Calculated properties

Formula	Case	Theory	Remark	Result
interstitial H near the interface of SiO2 on relaxed Si0.5Ge0.5(001)	1.0 Å into the amorphous SiO2 from interface 2, bonded to 1 Ge + 1 Si at charge +1, bonded to 1 Si at charge -1	HSE06	one site in one model; a metastable level; this method missed its lab check	defect transition level (+1/0) above EV of Si0.5Ge0.5 0.58 eV; depth of the (+1/0) level below the Si0.5Ge0.5 conduction band minimum 0.34 eV; (+1/0) charge transition level above the VBM of amorphous SiO2 4.85 eV; energy from the +1/0 transition level up to the amorphous SiO2 CBM 2.62 eV; defect transition level (0/-1) above EV of Si0.5Ge0.5 0.57 eV; depth of the (0/-1) level below the Si0.5Ge0.5 conduction band minimum 0.36 eV
a Ge vacancy near the interface of pseudomorphic Si0.5Ge0.5 on Si(001)	7.7 Å into the Si0.5Ge0.5 from interface 1, at a site bonded to 3 Ge + 1 Si	r²SCAN	one site in one model; a nearby site is lower; a lower state of another sort isn't counted; the defect moves or rebonds away from this site; the same calculation in HSE06 missed its lab check	defect transition level (-1/-2) above EV of Si0.5Ge0.5 0.19 eV